First-principles data

We ran isotropic Eliashberg theory in r2SCAN on monoclinic Sc4Ni2InSi4 in C2/m and found that its r2SCAN superconducting transition temperature from isotropic Eliashberg theory is 0.0 K.
We ran isotropic Eliashberg theory in r2SCAN on NaCl-type scandium monocarbide and found that its r2SCAN superconducting transition temperature from isotropic Eliashberg theory is 7.0 K.
When orthorhombic palladium monosilicide is calculated with isotropic Eliashberg theory in r2SCAN, the r2SCAN superconducting transition temperature from isotropic Eliashberg theory is 0.1 K. In the lab, PdSi (Pnma) shows a superconducting temperature of 0.93 K (B31).
When tetragonal Sc2Ni2Sn in P4/mbm is calculated with isotropic Eliashberg theory in r2SCAN, the r2SCAN superconducting transition temperature from isotropic Eliashberg theory is 0.5 K.
When rhombohedral Hf4ZrN5 in R3m is calculated with isotropic Eliashberg theory in r2SCAN, the r2SCAN superconducting transition temperature from isotropic Eliashberg theory is 18.2 K.
When tetragonal W2B (ditungsten boride) in I4/m is calculated with isotropic Eliashberg theory in r2SCAN, the r2SCAN superconducting transition temperature from isotropic Eliashberg theory is 5.5 K. Experimentally, W2B (I4/mcm) has a superconducting temperature of 3.1 K.
When Cs2Th3Te6 in C2/m is calculated with isotropic Eliashberg theory in r2SCAN, the r2SCAN superconducting transition temperature from isotropic Eliashberg theory is 3.0 K.
We ran isotropic Eliashberg theory in r2SCAN on rhombohedral Pd3CuGa4 in R3 and found that its r2SCAN superconducting transition temperature from isotropic Eliashberg theory is 0.0 K.